Calculated properties

formula & case & theory & shortest Zr(adsorbate)-Ni(surface) bond length [angstrom] \\
\hline
Zr(NMe2)4 adsorbed on bare NiAl(110) & molecularly adsorbed at 1.08 per nm² & vdW-DF2 & 2.77 \\